Simulation summary

uncovered (0001) face of ruthenium, surface Ru atom (bonded to 9 Ru, and to 2 C of the adsorbate; 0.1 Å above the adsorbate-free surface's top heavy atom) beside intact adsorbed CoCp2, surface coverage 0.99 nm⁻² by PBEsol ΔSCF on r²SCAN+rVV10 geometries (remark: its lab check passed, but had no case like this; may be in another magnetic state) => BE(Ru 3d5/2) relative to the Fermi edge with single-line experimental calibration 279.58 eV, binding energy offset of the ruthenium 3d5/2 photoemission peak from the substrate's own peak -0.41 eV